First-principles data

Within PBE+D3(BJ), CuAlF2Cl2 [#99] (remark: doubtful) is found to have a hole mass (harmonic mean over directions) of 3.407 m_e. ScLaO3 [#15] was studied in LDA, where its hole mass (harmonic mean over directions) equals 0.852 m_e. Within PBEsol, Ag6AsPS6 [#146] (under uniaxial strain of -1.2% in the [0001] direction) is found to have a hole mass (harmonic mean over directions) of 0.512 m_e, an energy relative to the unstrained cell of 0.154 meV/atom and a uniaxial stress, positive in tension of -0.146 GPa. Within PW91, ordered Ga0.8Al0.2As [#8] (under uniaxial strain of -1% in the [010] direction) is found to have a hole mass (harmonic mean over directions) of 0.075 m_e. Within PBE, GeSi2N4 [P21/m] (+2.4% uniaxial strain along [001]) is found to have a hole mass (harmonic mean over directions) of 1.259 m_e and a uniaxial stress, positive in tension of 6.861 GPa. ordered Ga0.75Al0.25N [#156] was studied in GLLB-SC, where its hole mass (harmonic mean over directions) equals 0.678 m_e. rocksalt CaSe [#225] was studied in revPBE, where its hole mass (harmonic mean over directions) equals 0.424 m_e. Within LDA (VWN), ordered Sc0.625Al0.375N [#6] is found to have a hole mass (harmonic mean over directions) of 0.428 m_e. rock-salt PbSe [Fm-3m] was studied in rev-vdW-DF2, where its hole mass (harmonic mean over directions) equals 0.117 m_e. In experiments on PbSe (Fm-3m), the hole mass is 0.34 m_e (halite). PbCdSSe [#156] was studied in LDA, where its hole mass (harmonic mean over directions) equals 0.619 m_e. Within PBE, LaAgTi2O6 [#123] (+3.6% biaxial strain parallel to (001), zero out-of-plane strain) (remark: doubtful) is found to have a hole mass (harmonic mean over directions) of 1.647 m_e and an energy relative to the unstrained cell of 35.37 meV/atom. Within rev-vdW-DF2, ordered WSe0.25Te1.75 [#156] (under uniaxial strain of -3% in the [1-100] direction) (remark: doubtful) is found to have a hole mass (harmonic mean over directions) of 0.640 m_e and an energy relative to the unstrained cell of 10.04 meV/atom. LiHSbNbO6 [R3] was studied in PBE (remark: doubtful), where its hole mass (harmonic mean over directions) equals 2.071 m_e. ordered GeS0.25Se0.75 [#6] (biaxial ε_∥ = -2%, (001) plane) was studied in LDA, where its hole mass (harmonic mean over directions) equals 0.282 m_e. CsSnClI2 [#47] (under uniaxial strain of -1.5% in the [010] direction) was studied in PBE, where its hole mass (harmonic mean over directions) equals 0.369 m_e. YNbO4 [#31] was studied in PBEsol (remark: doubtful), where its hole mass (harmonic mean over directions) equals 3.194 m_e. KLiNb2O6 [#155] was studied in LDA, where its hole mass (harmonic mean over directions) equals 1.974 m_e. LiAlSn2O6 [#146] (biaxial ε_∥ = -1.2%, (0001) plane) was studied in PBEsol (remark: doubtful), where its hole mass (harmonic mean over directions) equals 1.711 m_e. Mg2SnGeN4 [Pc] (-2% uniaxial strain along [001]) was studied in PBEsol, where its hole mass (harmonic mean over directions) equals 0.507 m_e, its energy relative to the unstrained cell equals 2.971 meV/atom and its uniaxial stress, positive in tension equals -3.570 GPa. A 2D form of HfPtS2Se2 (in-plane ε_xx = ε_yy = +0.8%) was studied in r²SCAN, where its hole mass (harmonic mean over directions) equals 0.377 m_e, its energy relative to the unstrained cell equals 1.144 meV/atom and its mean in-plane stress, positive in tension equals 0.673 N/m. Within r2SCAN+rVV10, HfZr2O6 [C2] (+2.4% uniaxial strain along [100], other dimensions held) (remark: doubtful) is found to have a hole mass (harmonic mean over directions) of 2.189 m_e. Within PBE, nordenskiöldine (CaB2SnO6) (biaxial ε_∥ = -0.5%, (10-10) plane) (remark: doubtful) is found to have a hole mass (harmonic mean over directions) of 2.598 m_e. Within PBEsol, Sc2InGa3N6 [#6] (biaxial ε_∥ = +1.5%, (010) plane) (remark: doubtful: the gap is so narrow that the bands may be inverted) is found to have a hole mass (harmonic mean over directions) of 0.515 m_e. Pb2ZrTiO6 [#123] was studied in r2SCAN+rVV10 (remark: doubtful: the differences between the cells may be largely numerical noise or rounding), where its hole mass (harmonic mean over directions) equals 0.481 m_e.